First-principles data

CHOH/Rh(111) adsorption system by rev-vdW-DF2 => nearest-neighbour C_ads–Rh_surf distance 2.06 angstrom, C-H bond length of the adsorbed species 1.11 angstrom, C-O bond length of the adsorbed species 1.36 angstrom, O-H bond length of the adsorbed species 0.99 angstrom